Simulation summary

compound; case; functional; remark; minimum Xe ion energy to give the threshold recoil (for any lasting damage) [eV]; minimum electron energy to give the threshold recoil (for any lasting damage) [keV]
SiO2; recoiling O atom, α-quartz structure, bonded to 2 Si, 180-atom cell at 0 K, kicked along [-0.37 -0.63 1 -0.83], 23° from pointing at a bonded neighbour, on a line that passes 0.6 Å from the Si atom 1.5 Å ahead; r²SCAN molecular dynamics; "this method missed its lab check in oxides; the damage lies in a narrow window, as a stronger kick left none; from the kinematics of one head-on collision with a free atom"; 88.3; 207
Si₃N₄; N primary knock-on atom (PKA), β-Si3N4 structure, off the threefold axes, bonded to 3 Si, 182-atom cell at 0 K, kicked about 3° off [0001], 34° from pointing at a bonded neighbour, on a line that passes 0.1 Å from the N atom 2.9 Å ahead; r²SCAN molecular dynamics; "not checked against measurements; from the kinematics of one head-on collision with a free atom"; 56.5; 113